Calculated properties

Task: estimate the DD-PBE0 + transition-state theory with r²SCAN prefactors result for oxygen vacancy in amorphous indium–gallium–zinc oxide (In:Ga:Zn atomic ratio 1:1:4) (realization no. 4 of the 156-atom cell) (remark: a learned potential made the glass; not checked against measurements).
Answer: activation energy of the defect's diffusivity (charge +2, 100 to 400 °C) 1.58 eV and log10 of the diffusivity's Arrhenius prefactor in cm²/s (charge +2, 100 to 400 °C) -0.3

Task: estimate the r²SCAN+rVV10 result for an inhibitor layer of FC6H4NH2 (bound by FC6H4NH2 + OH* → C6H5NF* + H2O) on OH-terminated amorphous Al2O3 (7.2 OH nm⁻²) (1.11 nm² surface unit cell, packing density 0.9 molecules/nm²) (remark: one patch of a glass that a learned potential made; the slab has a lower form).
Answer: highest occupied level of the slab (relative to vacuum) -4.81 eV and lowest unoccupied level of the slab (relative to vacuum) -2.25 eV

Task: estimate the rev-vdW-DF2 result for the dissociation of adsorbed CH2CHCHO into adsorbed CH2CHCO and H on Rh(111).
Answer: C-H distance in the transition state (breaking bond) 1.47 Å, magnitude of the transition state's imaginary frequency (rigid slab) 622 cm-1, net Bader charge on the adsorbate in the transition state -0.43 e and zero-point correction to the forward barrier -0.16 eV

Task: estimate the r2SCAN result for an O atom (bonded to 2 In, 1 Ga and 1 Zn; 3.51 Å from the defect) at interstitial H (charge -1; as a hydroxyl; nearest metals Ga at 2.6 Å, Zn at 2.6 Å, Zn at 2.8 Å, In at 2.9 Å and In at 3.1 Å) in InGaZnO4 (amorphous) (remark: not checked against measurements; a learned potential made the glass; metals trap two of the electrons, and in HSE06 such forms are almost never as stable as charge +1; without the cell's charged background, about 0.2 eV higher per unit of positive charge; with the core hole its sign may differ).
Answer: initial-state O 1s binding-energy shift (relative to its element's mean in the defect-free film) 0.33 eV and initial-state O 1s binding-energy shift (relative to the same atom without the defect) -0.05 eV

Task: estimate the ωB97M-V//r²SCAN+rVV10 result for the etch step (*O)SiF3 + F2(g) → *OF + SiF4(g) (F2 breaking the last Si-O back bond; once the site has reacted with 2 HF) on α-cristobalite SiO2(101) with 4.9 F per nm² (1.63 nm² cell) (remark: not checked against measurements).
Answer: adsorption energy before reaction (negative if bound) -0.12 eV and reaction energy (from the separated reactants to the separated products) -0.99 eV

Task: estimate the r²SCAN+rVV10 result for a single Pt adatom on bare β-Si3N4(0001) (remark: the surface is metastable, as it has a lower form).
Answer: distance to the nearest N atom (at the easiest hop's saddle) 1.94 Å, height above the clean surface's outermost atom (at the easiest hop's saddle) 1.46 Å, Bader charge (at the easiest hop's saddle) -0.15 e and magnitude of its Hirshfeld spin moment (at the easiest hop's saddle) 0.00 μB

Q: What does PBEsol + dilute-defect thermodynamics give for a Si antisite on the Co site in cobalt monosilicide (No. 198) (remark: not checked against measurements)?
A: The effective (Arrhenius) formation energy at 300 °C (stoichiometric crystal) is 4.01 eV, the effective (Arrhenius) formation energy at 300 °C (0.2 at.% excess Co) is 5.36 eV and the effective (Arrhenius) formation energy at 300 °C (0.2 at.% excess Si) is 1.31 eV.

Task: estimate the PBEsol result for tantalum- and nitrogen-doped tetragonal ZrO2 (space group P42/nmc) with Ta on 6.25% of the cation sites and N on 3.12% of the anion sites (zero pressure, one Zr30Ta2O62N2 SQS) (remark: not checked against measurements).
Answer: mean optical permittivity 5.72

Task: estimate the harmonic transition-state theory on rev-vdW-DF2 result for the reaction CH3CCN(CH3)CH3* → N(CH3)2* + CH3CC* on Al/Ni-terminated NiAl(110) (remark: this method missed its lab check on barriers).
Answer: log10 of the forward rate constant in s⁻¹ (200 °C) 8.3, log10 of the forward rate constant in s⁻¹ (300 °C) 9.3, log10 of the forward rate constant in s⁻¹ (400 °C) 10.0, log10 of the backward rate constant in s⁻¹ (300 °C, per site at unit coverages) 8.4 and log10 of the reaction probability per collision from the gas (300 °C) 0.0

Task: estimate the HSE06-D3(BJ)//r²SCAN+rVV10 result for the etch reaction 1/2 Cu2O(s) + Hhfac(g) → Cu(hfac)(g) + 0.5 H2O(g) of Cu2O (bulk) (Pn-3m) (remark: only r2SCAN+rVV10 has a lab check's verdict).
Answer: overall reaction energy per atom removed 1.68 eV

Q: What does RPBE ΔSCF on r²SCAN+rVV10 geometries give for an N atom (bonded to 2 C and Sn, and to Ru of the surface; one of 2 alike) of intact adsorbed Sn(NMe2)4 on clean (110)-oriented RuAl surface (coverage 1.00 × 10¹⁴ cm⁻²) (remark: its lab check passed, but had no case like this; partly dissociated, with a bond stretched by over 18%; at best metastable, as a reacted form is lower)?
A: The core-level N 1s binding energy (from the Fermi level, calibrated to one measured line) is 397.84 eV.

Q: What does r²SCAN with semicore states give for a Zn atom (bonded to 5 O at 2.01 to 2.27 Å) in amorphous In-Ga-Zn oxide (In:Ga:Zn = 2:1:2) (defect-free, quenched sample 1) (remark: such values missed their lab check; a learned potential made the glass)?
A: The quadrupole coupling C_Q of ⁶⁷Zn is -13.9 MHz.

Q: What does r²SCAN with semicore states give for an O atom (bonded to 1 In, 1 Ga and 1 Zn at 1.83 to 2.07 Å) in amorphous multicomponent oxide with In, Ga and Zn cations in a mole ratio of 1:2:1 (pristine structure from quench run 1) (remark: such values missed their lab check; a learned potential made the glass)?
A: The quadrupole coupling C_Q of ¹⁷O is 4.40 MHz.

Q: What does transition-state theory on r²SCAN+rVV10 give for the reaction HfCp(NMe2)3 → C11H22HfN3* + H* (by C-H scission; HfCp(NMe2)3 = (cyclopentadienyl)tris(dimethylamido)hafnium) at a full inhibitor layer of methanesulfonic acid (bound by MeSO3H → CH3SO3* + ½ H2; 6.1 per nm²) on clean tungsten (110) surface (surface cell area 1.48 nm², p = 10 Pa) (remark: not checked against measurements; a product has no bond to the surface, and might desorb; an inhibitor lifts off the surface, over an unknown barrier; an unconfirmed saddle; includes a rearrangement of the surface; the inhibitors move aside, over an unknown barrier; with estimated vibrations)?
A: The log10 of the reverse rate constant in s⁻¹ (250 °C) is 5.5.

Q: What does HSE06 on r²SCAN geometries give for a Ga atom (neighbours O at 1.83, 1.84, 1.85 and 1.87 Å; nearest metal Ga at 3.03 Å; 4.59 Å from the defect) at an O vacancy (charge +1; the missing O was bonded to 3 Ga; nearest metals Ga at 1.9 Å, Ga at 2.2 Å, Ga at 2.3 Å, Ga at 3.3 Å and Ga at 3.4 Å) in Ga2O3 (amorphous) (remark: not checked against measurements; a learned potential made the glass; this method's Ga and In couplings were 30 to 70% too small in two measured radicals; the isotropic part lacks core polarization; this form is never the stable one in HSE06)?
A: The isotropic ⁶⁹Ga hyperfine coupling is 51.9 MHz, the principal ⁶⁹Ga hyperfine value (smallest in size) is 49.0 MHz, the principal ⁶⁹Ga hyperfine value (middle in size) is 49.2 MHz and the principal ⁶⁹Ga hyperfine value (largest in size) is 57.6 MHz.

Q: What does B3LYP-D4/C-PCM with no outer waters give for the water-solvated dianion C2H2O2S²⁻ (singlet; ligand, in any protonation state: thioglycolate)?
A: The highest harmonic wavenumber is 3086 cm-1.

Q: What does r²SCAN+rVV10 give for tetragonal (P42/nmc) HfO2 doped with 6.25 at.% Sn (cation basis) (zero pressure, one Hf30Sn2O64 SQS)?
A: The volume per cation site is 33.26 Å³.

Q: What does rev-vdW-DF2 give for subsurface interstitial O under the Ir(111) surface (the most weakly bound atom of an adsorbed layer of 10.3 O atoms/nm² (6 per cell), with the others left on the surface, most stable site 2.15 to 4.3 Å deep)?
A: The height of O above the clean surface's top atoms is -3.66 Å, the distance from O to the nearest Ir is 1.95 Å, the distance from O to the nearest other O of the layer is 5.28 Å and the Bader charge of O is -0.85 e.

Q: What does HSE06 give for W_Hf in free-standing monolayer 1T-HfS2 (remark: such values missed their lab check)?
A: The transition level above valence band (+2/+1) is 0.23 eV, the transition level below conduction band (+2/+1) is 1.95 eV, the transition level relative to the vacuum level (+2/+1) is -6.83 eV, the transition level above valence band (+1/0) is 0.78 eV, the transition level below conduction band (+1/0) is 1.41 eV and the transition level relative to the vacuum level (+1/0) is -6.28 eV.

Q: What does r²SCAN+rVV10 give for w-AlN:Y with Y at 33.3% of cation sites ((0001) epitaxial film, -2% biaxial strain, alloy modeled by one Al32Y16N48 SQS) (remark: this method missed its lab check)?
A: The electromechanical coupling kt² is 8.6 %.

Q: What does r2SCAN give for a C vacancy near the interface of SiO2 on 4H-SiC(11-20) (distance to interface 1: 3.8 Å, within 4H-SiC, site coordination: 4 Si) (remark: one site in one model; the same calculation in HSE06 missed its lab check)?
A: The effective correlation energy U (charge +1) is 0.29 eV, the effective correlation energy U (charge 0) is 0.95 eV and the effective correlation energy U (charge -1) is 0.07 eV.

Task: estimate the HSE06 result for an O vacancy with added N near the interface of amorphous Al2O3 on amorphous InGaZnO4 (0.6 Å into the amorphous Al2O3 from interface 1) (remark: one site in one model; a metastable level; the glass itself may hold the carrier; this method missed its lab check).
Answer: transition level above valence band of amorphous InGaZnO4 (0/-1) 1.63 eV

Q: What does a collision-limit estimate on ωB97M-V//PBE0-D3(BJ) give for the gas-phase reaction GeH(NMe2)3 → Ge(NMe2)3 + H (remark: not checked against measurements)?
A: The log10 of an upper bound on the high-pressure rate constant in s⁻¹ (200 °C) is -20.3, the log10 of an upper bound on the high-pressure rate constant in s⁻¹ (300 °C) is -13.8 and the log10 of an upper bound on the high-pressure rate constant in s⁻¹ (400 °C) is -9.2.

Q: What does rev-vdW-DF2 give for CH3 on the Al-terminated (110) surface of Al3Ti?
A: The zero-point energy change on adsorption is 0.13 eV, the net Bader charge on the adsorbate is -0.71 e, the work function change on adsorption (one adsorbate per 1.4 nm²) is 0.11 eV and the highest harmonic wavenumber of the adsorbate is 3008 cm-1.

Task: estimate the r²SCAN with semicore states result for an In atom (bonded to 5 O at 2.12 to 2.26 Å) in amorphous In-Ga-Zn oxide (In:Ga:Zn = 2:2:1) (defect-free, quenched sample 2) (remark: such values missed their lab check, which had only other elements; a learned potential made the glass).
Answer: quadrupole coupling C_Q of ¹¹⁵In 277 MHz

Q: What does PBEsol ΔSCF on r²SCAN+rVV10 geometries give for an F atom (bonded to N; one of 3 alike) of intact adsorbed NF3 on bare TiSi2 (001) substrate (C54 phase) (coverage 0.64 × 10¹⁴ cm⁻²) (remark: not checked against measurements; the thin slab distorts; the surface is metastable, as it has a lower form; at best metastable, as a reacted form is lower)?
A: The core-level F 1s binding-energy shift (relative to F bonded to N in gaseous NF3, after adding the adsorbate-free surface's work function) is -4.25 eV.

Task: estimate the ωB97M-V//ωB97X-D3(BJ) result for the dissociation of an isolated BHBr molecule into BH and Br⁻ upon capture of a free electron (remark: not checked against measurements).
Answer: thermochemical threshold energy at 0 K 0.28 eV

Q: What does r²SCAN on HSE06 geometries give for S on Si's site next to interstitial Cl in diamond cubic Si (Fd-3m) (charge 0, spin 1/2, about Cs symmetry, nucleus: Si with 1 Cl at 2.09 Å and 3 Si at 2.32 to 2.34 Å, 4.77 Å from the atom with the most spin)?
A: The net spin on the atom (in its Voronoi cell) is 0.056 electrons.

Task: estimate the r²SCAN + a Boltzmann size-effect model result for YCu2Si2 (No. 139) (J ⟂ [1-10] within the (110) surface plane, single crystal, Fuchs-Sondheimer-type diffuse surfaces with p = 0) (remark: not checked against measurements; its bulk resistivity comes from a calculation that missed its lab check).
Answer: thin-film resistivity at 295 K (5 nm thick) 21.9 μΩ cm, thin-film resistivity at 295 K (10 nm thick) 16.2 μΩ cm and thin-film resistivity at 295 K (20 nm thick) 12.9 μΩ cm

Task: estimate the r2SCAN result for Ru-site In in amorphous Ru50Ta50 (arithmetic mean over sites) (remark: this method missed its lab check; a learned potential made the glass; only 1 site gave a value; sites were chosen for an easy hop of the host's atom).
Answer: activation energy of the vacancy hop relative to Ru's own (barrier difference less binding) -0.82 eV

Task: estimate the r2SCAN result for a Zn atom (bonded to 5 O; 2.70 Å from the defect) at interstitial H (charge -1; as a hydroxyl; nearest metals Zn at 2.4 Å, Zn at 2.5 Å, Zn at 2.6 Å, Zn at 2.6 Å and Zn at 2.7 Å) in amorphous In-Zn oxide (In:Zn = 1:3) (remark: such values missed their lab check; a learned potential made the glass; it may ionize in a larger cell; metals trap two of the electrons, and in HSE06 such forms are almost never as stable as charge +1).
Answer: quadrupole coupling C_Q of ⁶⁷Zn 13.9 MHz and field-gradient asymmetry η 0.81

Q: What does PBEsol on HSE06 geometries give for the complex formed by a missing O atom and a missing O atom in baddeleyite-type hafnium dioxide (charge -3, spin 1/2, on the O site with 4 Hf at a mean 2.20 Å and the O site with 4 Hf at a mean 2.20 Å, about Ci symmetry, nucleus: Hf with 6 O at 2.06 to 2.28 Å, 3.36 Å from the atom with the most spin, mean of 2 alike) (remark: hardly checked against measurements for such a metal; the orbital term is left out, and may be large; the isotropic part lacks core polarization)?
A: The isotropic ¹⁷⁷Hf hyperfine coupling a is 20.3 MHz and the axial ¹⁷⁷Hf hyperfine coupling b (A∥ = a + 2b) is 1.96 MHz.